Computed values

compound  symmetry  case  functional  remark  result
Au2AgGe  Amm2  on the lattice of Au2AgSn  r2SCAN+rVV10  -  N(E) within ~0.2 eV of E_F 0.342 states/eV per atom
Y3Si2Br  P-3m1  -  DFT (PBEsol)  -  N(E) within ~0.2 eV of E_F 0.332 states/eV per atom
B32 LiIn  -  -  DFT (r2SCAN)  -  N(E) within ~0.2 eV of E_F 0.174 states/eV per atom; Fermi-surface average of v_F 5.464 10⁵ m/s
Ta2MoN3  P-6  -  DFT (PBEsol)  -  N(E) within ~0.2 eV of E_F 0.422 states/eV per atom
CaCdO2  P4/mmm  -  vdW-DF-cx  doubtful: the k-mesh, or the interpolation on it, may be too coarse  N(E) within ~0.2 eV of E_F 0.086 states/eV per atom
Ru3Co2Al5  C2/m  -  DFT (PBE)  -  N(E) within ~0.2 eV of E_F 0.616 states/eV per atom
CoRuSi2  P4mm  -  DFT (PBEsol)  -  N(E) within ~0.2 eV of E_F 0.607 states/eV per atom; Fermi-surface average of v_F 2.738 10⁵ m/s
TiV2  Fd-3m  -1.5% uniaxial strain along [111]  MS2  -  N(E) within ~0.2 eV of E_F 2.663 states/eV per atom
Ti2MoPtSi4  Pm  at 8 GPa  DFT (PBE)  -  N(E) within ~0.2 eV of E_F 0.470 states/eV per atom
Ni3As  P6_3/mmc  -  revPBE  -  N(E) within ~0.2 eV of E_F 0.898 states/eV per atom
L12 Pt3Sn  -  at 2 GPa  DFT (r2SCAN)  -  N(E) within ~0.2 eV of E_F 0.271 states/eV per atom; Fermi-surface average of v_F 3.234 10⁵ m/s
HfRuN2  P-6m2  -  DFT (PBE)  -  N(E) within ~0.2 eV of E_F 1.123 states/eV per atom; Fermi-surface average of v_F 2.001 10⁵ m/s
hcp elemental rhodium  P6_3/mmc  +2.4% uniaxial strain along [11-20]  SCAN  -  N(E) within ~0.2 eV of E_F 1.688 states/eV per atom
LiAg5Sn2  Pm  -  DFT (PBE)  -  N(E) within ~0.2 eV of E_F 0.258 states/eV per atom
ZrWSi4  C2/m  on the lattice of NbWSi4  DFT (PBE)  -  N(E) within ~0.2 eV of E_F 0.318 states/eV per atom
Ni6GaBi  Pmm2  -  rSCAN  -  N(E) within ~0.2 eV of E_F 0.753 states/eV per atom
Co3FeSi4  R3  -  DFT (PBE)  -  N(E) within ~0.2 eV of E_F 0.624 states/eV per atom; degree of spin polarisation around E_F -53.76 %; largest atomic spin magnetic moment 0.460 μ_B
Cr3Ge  Pm-3m  -2.25% biaxial strain in the (111) plane  DFT (r2SCAN)  doubtful: the average over energy may be far from the value at the Fermi level itself, and can even change the other way  N(E) within ~0.2 eV of E_F 1.154 states/eV per atom
Ag2Pb3  P-3m1  -  DFT (PBEsol)  -  N(E) within ~0.2 eV of E_F 0.493 states/eV per atom
Zr2CN  R-3m  -  revTPSS  doubtful: the k-mesh, or the interpolation on it, may be too coarse  N(E) within ~0.2 eV of E_F 0.244 states/eV per atom
In2BP2As  P3m1  -  DFT (PBEsol)  -  N(E) within ~0.2 eV of E_F 0.084 states/eV per atom; shear modulus (VRH average) 24.36 GPa; E_Hill 65.69 GPa; C11 88.60 GPa; C12 61.03 GPa; C13 47.25 GPa
W3Ru  P2/m  +1.2% shear strain between [010] and [100]  DFT (r2SCAN)  -  N(E) within ~0.2 eV of E_F 0.805 states/eV per atom; Fermi-surface average of v_F 4.743 10⁵ m/s; strain energy 0.856 meV atom⁻¹; τ_shear 1.485 GPa
WTiO4  I-4m2  +3.6% shear strain between [100] and [001]  DFT (LDA)  -  N(E) within ~0.2 eV of E_F 0.329 states/eV per atom
TaWTe4  -  two-dimensional structure, +2% biaxial strain in its plane  DFT (PBEsol)  -  N(E) within ~0.2 eV of E_F 0.660 states/eV per atom; strain energy 7.320 meV atom⁻¹; average in-plane stress σ_2D (+ tensile, − compressive) 1.583 N/m